{"formula": "hydroxylated (-111)-oriented monoclinic HfO2 surface with 2.3 × 10¹⁴ terminal and 2.3 × 10¹⁴ bridging OH per cm²", "case": "band of the bend of OH bonded to two Hf (the higher in wavenumber of 2 such; 2 modes per cell) at the reacting site before the step O-H* + WF6 → O-WF5* + HF, in-plane cell area of 1.3 nm²", "xc": "r²SCAN+rVV10", "remark": "such values missed their lab check in r2SCAN+rVV10", "ω_harm (intensity-weighted mean) [cm-1]": 1084, "harmonic frequency of the deuterated isotopologue (D replacing H) [cm-1]": 786}